Relaxed structures from a DFT study of the gas-phase protolysis WH2(CH3)4 + H2 → WH3(CH3)3 + CH4

They can include metastable forms and fragments. Learned potentials proposed many of the starting structures.

A free molecule (4 C, 14 H and 1 W atoms, singlet), relaxed in ωB97X-D3(BJ):
19
pbc="F F F"
W -0.275 0.011 -0.134
C 0.189 -0.619 -2.082
H -0.641 -0.464 -2.791
H 0.474 -1.683 -2.126
H 1.055 -0.006 -2.407
C 1.617 -0.055 0.818
H 1.631 0.462 1.791
H 2.065 -1.053 0.942
H 2.25 0.525 0.114
C -0.675 -1.265 1.577
H -0.024 -2.152 1.475
H -0.362 -0.737 2.495
H -1.707 -1.61 1.709
C -0.566 2.085 -0.292
H -1.42 2.344 -0.939
H 0.361 2.492 -0.745
H -0.724 2.571 0.685
H -1.421 -1.15 -0.525
H -1.826 0.302 0.435

A free molecule (4 C, 14 H and 1 W atoms, singlet), relaxed in ωB97X-D3(BJ):
19
pbc="F F F"
W 0.163 -0.253 0.056
C -0.985 1.479 -0.366
H -0.197 2.245 -0.531
H -1.655 1.836 0.429
H -1.563 1.383 -1.299
C 1.31 -0.392 -1.698
H 0.712 -0.659 -2.584
H 1.752 0.613 -1.856
H 2.126 -1.128 -1.609
C -1.863 -0.957 0.398
H -1.986 -2.018 0.644
H -2.265 -0.359 1.236
H -2.481 -0.728 -0.488
C 1.501 0.436 1.52
H 1.936 1.376 1.123
H 2.319 -0.277 1.718
H 1.005 0.654 2.48
H 0.035 -1.847 -0.451
H 0.137 -1.403 1.277

A free molecule (3 C, 12 H and 1 W atoms, singlet), relaxed in ωB97X-D3(BJ):
16
pbc="F F F"
W -0.067 -0.166 0.414
C -0.707 1.827 0.239
H -0.486 2.117 -0.81
H -1.787 1.954 0.42
H -0.172 2.515 0.915
C 1.959 -0.19 -0.137
H 2.596 0.425 0.52
H 1.991 0.236 -1.162
H 2.39 -1.205 -0.165
C -1.097 -1.252 -1.06
H -0.856 -0.748 -2.02
H -0.779 -2.306 -1.126
H -2.191 -1.241 -0.921
H -0.664 0.238 1.925
H -0.869 -1.381 1.241
H 0.738 -0.822 1.727
